crystal & space group & case & functional & remark & result \\
\hline
ScAgP2Se6 & - & S substituting for Se in a sheet, 1 in 18 & HISS & - & calculated widest DOS gap near the Fermi level E$_{F}$ 3.105 eV; calculated energy gap between occupied and unoccupied states 3.105 eV \\
InGa2Al4P7 & Imm2 & neutral P vacancy (site 6 of 7), 28-atom cell & DFT-HSE06 & - & calculated widest DOS gap near the Fermi level E$_{F}$ 1.049 eV; calculated energy gap between occupied and unoccupied states 0.000 eV \\
trigonal KLiPdCl$_{6}$ & P312, No. 149 & neutral Cl self-interstitial, calculated in a cell of 27 atoms & DFT-HSE06 & - & calculated widest DOS gap near the Fermi level E$_{F}$ 1.591 eV; calculated energy gap between occupied and unoccupied states 0.091 eV; total spin moment per cell 1 μB; largest atomic spin magnetic moment 0.288 μB \\
W2Mo2S7Te & Pm & Br substituting for Te, 1 in 4 & HSE06+D3(BJ) & - & calculated widest DOS gap near the Fermi level E$_{F}$ 1.234 eV; calculated energy gap between occupied and unoccupied states 0.000 eV \\
PbCO2Cl & C2/m & P substituting for C, 1 in 8 & DD-r²SCANH & doubtful: the cell's symmetry or starting geometry may have kept it from a lower structure & calculated widest DOS gap near the Fermi level E$_{F}$ 2.867 eV; calculated energy gap between occupied and unoccupied states 2.867 eV; largest atomic spin magnetic moment 0.093 μB \\
tetragonal Rb$_{2}$NiCl$_{5}$ & I4mm, No. 107 & Ba-on-Rb substitution, 1 in every 8 substituted & r²SCANh & - & calculated widest DOS gap near the Fermi level E$_{F}$ 0.934 eV; calculated energy gap between occupied and unoccupied states 0.326 eV; total spin moment per cell 5 μB; largest atomic spin magnetic moment 1.422 μB \\
monoclinic HfGeSiN$_{4}$ & Cm, No. 8 & - & DD-r²SCANH & - & calculated widest DOS gap near the Fermi level E$_{F}$ 3.305 eV; calculated energy gap between occupied and unoccupied states 3.305 eV \\
Cs3MnO3 & P1 & neutral Cs vacancy (5-fold site), 28-atom cell & DFT-r2SCAN & - & calculated widest DOS gap near the Fermi level E$_{F}$ 0.830 eV; calculated energy gap between occupied and unoccupied states 0.830 eV \\